{"compound": "orthorhombic CdC2H3PO3·H2O", "space_group": "Pmn21", "system": "p-type transport", "method": "HSE06 + SOC", "maximum PF/τ at 300 K [×10¹⁰ W/(m K² s)]": 6.1, "maximum PF/τ at 600 K [×10¹⁰ W/(m K² s)]": 11, "maximum PF/τ at 900 K [×10¹⁰ W/(m K² s)]": 16}
{"compound": "monoclinic K2TiHF7", "space_group": "P21/m", "system": "free carriers (electrons)", "method": "r2SCAN + SOC", "remark": "The electrons are so heavy that they may hop rather than move in bands, which the calculation assumes", "maximum PF/τ at 300 K [×10¹⁰ W/(m K² s)]": 1.6}
{"compound": "tetragonal Bi3O2S3", "space_group": "I4/mmm", "system": "p-type transport", "method": "HSE06 + SOC", "maximum PF/τ at 300 K [×10¹⁰ W/(m K² s)]": 22, "maximum PF/τ at 600 K [×10¹⁰ W/(m K² s)]": 39, "maximum PF/τ at 900 K [×10¹⁰ W/(m K² s)]": 52}
{"compound": "hexagonal GST", "space_group": "P-3m1", "system": "p-type transport", "method": "r2SCAN + SOC", "remark": "The undoped crystal's own electrons and holes change the coefficient by 10 μV/K or more up to 10¹⁹ per cm³ at 300 K, up to 10²⁰ at 600 K and up to 10²⁰ at 900 K, and the second set's often at heavier doping and lower temperature too. Those values, of which some even have their sign reversed, hang on the gap, and on giving electrons and holes the same relaxation time. r2SCAN usually makes a gap too narrow", "maximum PF/τ at 900 K [×10¹⁰ W/(m K² s)]": 8.9}
{"compound": "trigonal WMo2Se4S2", "space_group": "P3m1", "system": "free carriers (electrons)", "method": "r2SCAN + SOC", "remark": "The undoped crystal's own electrons and holes change the coefficient by 10 μV/K or more up to 10¹⁸ per cm³ at 900 K, and the second set's often at heavier doping and lower temperature too. Those values hang on the gap, and on giving electrons and holes the same relaxation time. r2SCAN usually makes a gap too narrow. HSE06 gives these bands a gap of 1.13 eV", "(S²σ/τ)_max at T = 300 K subject to abs(S) ≥ 100 μV/K [×10¹⁰ W/(m K² s)]": 5.5, "(S²σ/τ)_max at T = 600 K subject to abs(S) ≥ 100 μV/K [×10¹⁰ W/(m K² s)]": 11}
{"compound": "Cu2ZnSnSe4", "space_group": "I-42m", "system": "holes", "method": "HSE06 + SOC", "maximum PF/τ at 300 K [×10¹⁰ W/(m K² s)]": 10, "maximum PF/τ at 600 K [×10¹⁰ W/(m K² s)]": 35, "maximum PF/τ at 900 K [×10¹⁰ W/(m K² s)]": 66}
{"compound": "beta-potassium ditelluride", "system": "free carriers (electrons)", "method": "HSE06 + SOC", "(S²σ/τ)_max at T = 600 K subject to abs(S) ≥ 100 μV/K [×10¹⁰ W/(m K² s)]": 7.5, "(S²σ/τ)_max at T = 900 K subject to abs(S) ≥ 100 μV/K [×10¹⁰ W/(m K² s)]": 15}
{"compound": "monoclinic TiSnF6", "space_group": "C2/c", "system": "free carriers (electrons)", "method": "HSE06 + SOC", "remark": "The electrons are so heavy that they may hop rather than move in bands, which the calculation assumes", "maximum PF/τ at 900 K [×10¹⁰ W/(m K² s)]": 4.8}
{"compound": "orthorhombic LiLaGe2", "space_group": "Pnma", "system": "p-type transport", "method": "r2SCAN + SOC", "remark": "The undoped crystal's own electrons and holes change the coefficient by 10 μV/K or more up to 10²¹ per cm³ at 300 K, up to 10²¹ at 600 K and up to 10²¹ at 900 K, and the second set's often at heavier doping and lower temperature too. Those values, of which some even have their sign reversed, hang on the overlap, and on giving electrons and holes the same relaxation time. r2SCAN can close a real gap. HSE06 gives these bands no gap", "maximum PF/τ at 600 K [×10¹⁰ W/(m K² s)]": 0.19}
{"compound": "rhombohedral Hg5Se4S", "space_group": "R3m", "system": "p-type transport", "method": "r2SCAN + SOC", "remark": "The undoped crystal's own electrons and holes change the coefficient by 10 μV/K or more up to 10¹⁹ per cm³ at 300 K, up to 10²⁰ at 600 K and up to 10²⁰ at 900 K, and the second set's often at heavier doping and lower temperature too. Those values, of which some even have their sign reversed, hang on the overlap, and on giving electrons and holes the same relaxation time. r2SCAN can close a real gap", "maximum PF/τ at 900 K [×10¹⁰ W/(m K² s)]": 38}
{"compound": "anti-Ruddlesden-Popper Ba4Bi2O", "system": "free carriers (electrons)", "method": "HSE06 + SOC", "maximum PF/τ at 900 K [×10¹⁰ W/(m K² s)]": 19}
{"compound": "Na6Ge2S7", "space_group": "C2/c", "system": "holes", "method": "HSE06 + SOC", "remark": "The holes are so heavy that they may hop rather than move in bands, which the calculation assumes", "maximum PF/τ at 300 K [×10¹⁰ W/(m K² s)]": 8.5}
{"compound": "Bi10Mo3O24", "space_group": "C2", "system": "electrons", "method": "HSE06 + SOC", "maximum PF/τ at 900 K [×10¹⁰ W/(m K² s)]": 8.4}
{"compound": "hexagonal SrTa4O11", "space_group": "P6322", "system": "free carriers (electrons)", "method": "HSE06 + SOC", "maximum PF/τ at 300 K [×10¹⁰ W/(m K² s)]": 9.0, "maximum PF/τ at 600 K [×10¹⁰ W/(m K² s)]": 13, "maximum PF/τ at 900 K [×10¹⁰ W/(m K² s)]": 17}
{"compound": "monoclinic CaZr4O9", "space_group": "C2/m", "system": "p-type transport", "method": "r2SCAN + SOC", "(S²σ/τ)_max at T = 300 K subject to abs(S) ≥ 100 μV/K [×10¹⁰ W/(m K² s)]": 2.1}
{"compound": "orthorhombic CaPtGe2", "space_group": "Immm", "system": "free carriers (electrons)", "method": "HSE06 + SOC", "maximum PF/τ at 600 K [×10¹⁰ W/(m K² s)]": 1.4}